Simulation summary

initially bare Si(100), with buckled dimers (p(2×2)), then modified (added HCl: 0.8 per nm²), recoil ejection of Cl from the surface, kick along the outward normal to the Cl atom, which has 1 Cl-Si bond to the surface and is outermost, 1.18 nm² cell at 0 K, one trajectory after a recoil of 5.064 eV
functional: r2SCAN molecular dynamics
normal translational energy E$_{n}$ of Cl at time 10.14 fs: 4.15 eV
normal translational energy E$_{n}$ of Cl at time 22.36 fs: 2.86 eV
normal translational energy E$_{n}$ of Cl at time 35.56 fs: 1.92 eV
normal translational energy E$_{n}$ of Cl at time 53.16 fs: 1.18 eV
normal translational energy E$_{n}$ of Cl at time 75.16 fs: 0.80 eV

initially adsorbate-free Cu(110) slab with Cl added at an areal density of 2.8 nm⁻², recoil ejection of Cl from the surface, outermost Cl atom with 2 Cl-Cu bonds to the surface, 4.061 eV recoil along the outward surface normal, 0.72 nm² cell, 0 K, single trajectory
functional: r2SCAN molecular dynamics
normal translational energy E$_{n}$ of Cl at time 13 fs: 3.22 eV
normal translational energy E$_{n}$ of Cl at time 24.46 fs: 2.32 eV
normal translational energy E$_{n}$ of Cl at time 41.22 fs: 1.45 eV
normal translational energy E$_{n}$ of Cl at time 62.52 fs: 0.90 eV
normal translational energy E$_{n}$ of Cl at time 84.13 fs: 0.63 eV
normal translational energy E$_{n}$ of Cl at time 115.39 fs: 0.44 eV

chlorinated monoclinic HfO2(-111), with 2.3 terminal Cl and 6.9 bridging Cl per nm², recoil ejection of Cl from the surface, 5.187 eV primary knock-on atom Cl in the topmost position, 1 Cl–Hf bond to the slab, directed along the normal toward vacuum, 1.31 nm² cell, 0 K, one simulation
functional: r2SCAN molecular dynamics
remark: the fragment may still share charge with the slab where its flight was stopped
normal translational energy E$_{n}$ of Cl at time 9.99 fs: 4.43 eV
normal translational energy E$_{n}$ of Cl at time 21.66 fs: 3.32 eV
normal translational energy E$_{n}$ of Cl at time 35.19 fs: 2.43 eV
normal translational energy E$_{n}$ of Cl at time 48.19 fs: 1.87 eV
normal translational energy E$_{n}$ of Cl at time 65.8 fs: 1.43 eV

Si0.5Ge0.5(100)-(2×1), with one H on each dimer atom, then modified (H replaced by Cl: 6.5 per nm²), recoil ejection of Cl from the surface, 4.014 eV primary knock-on atom Cl in the topmost position, 1 Cl–Ge bond to the slab, directed along the normal toward vacuum, 1.22 nm² cell, 0 K, one simulation
functional: r2SCAN molecular dynamics
normal translational energy E$_{n}$ of Cl at time 13.19 fs: 3.00 eV
normal translational energy E$_{n}$ of Cl at time 25.17 fs: 2.04 eV
normal translational energy E$_{n}$ of Cl at time 43.24 fs: 1.15 eV
normal translational energy E$_{n}$ of Cl at time 66.26 fs: 0.68 eV
normal translational energy E$_{n}$ of Cl at time 94.08 fs: 0.45 eV

initially bare TiN(100), then modified (N replaced by 3 Cl: 2.8 per nm²), recoil ejection of Cl from the surface, outermost Cl atom with 2 Cl-Ti bonds to the surface, 6.832 eV recoil along the outward surface normal, 0.71 nm² cell, 0 K, single trajectory
functional: r2SCAN molecular dynamics
remark: the fragment may still share charge with the slab where its flight was stopped
normal translational energy E$_{n}$ of Cl at time 8.76 fs: 6.39 eV
normal translational energy E$_{n}$ of Cl at time 18.16 fs: 5.58 eV
normal translational energy E$_{n}$ of Cl at time 26.5 fs: 4.84 eV
normal translational energy E$_{n}$ of Cl at time 37.27 fs: 3.97 eV
normal translational energy E$_{n}$ of Cl at time 48.99 fs: 3.15 eV
normal translational energy E$_{n}$ of Cl at time 61.76 fs: 2.47 eV